Computed values

According to DFT (PBEsol), the P_S defect (3-fold site) in a sheet of Pd3V2S8 (3.12% P substitution) (remark: doubtful: the cells may differ in a second way, such as a distortion that only some of them made, so their differences needn't come from the stated change) has a total spin moment ms of the cell of 1 μ_B. According to DFT (PBEsol), the Ru_Bi defect in Bi2O2Se in I4/mmm (10% Ru substitution) has a total spin moment ms of the cell of 1 μ_B and a largest local magnetic moment (spin contribution) of 0.656 μ_B. According to r2SCAN+D3(BJ)-ATM, V substituting for Cd in chalcopyrite CdGeP2 in I-42d (25% V) has a total spin moment ms of the cell of 3 μ_B and a largest local magnetic moment (spin contribution) of 2.260 μ_B. At the DFT (r2SCAN) level, Ir substituting for Sn (6-fold site) in Sn3O4 in P21/c (1 in 12) shows a total spin moment ms of the cell of 1 μ_B and a largest local magnetic moment (spin contribution) of 0.554 μ_B. At the DFT (r2SCAN) level, the W_Nb defect in ZrNbMn2 in Fm-3m (1/8 substitution) (remark: doubtful) shows a total spin moment ms of the cell of 3.384 μ_B. According to vdW-DF-C09, the Au_Si defect in Ba3SiO5 in I4/mcm (1/4 substitution) has a total spin moment ms of the cell of 1 μ_B and a largest local magnetic moment (spin contribution) of 0.218 μ_B. According to DFT (r2SCAN), the Sn_P defect in SrPS3 in P21/c (25% Sn substitution) has a total spin moment ms of the cell of 1 μ_B and a largest local magnetic moment (spin contribution) of 0.103 μ_B. At the hybrid DFT (HSE06) level, the neutral Vac_Ba defect in Ba2ZrCrO6 in I4/mmm (30-atom simulation cell) shows a total spin moment ms of the cell of 4 μ_B and a largest local magnetic moment (spin contribution) of 1.821 μ_B.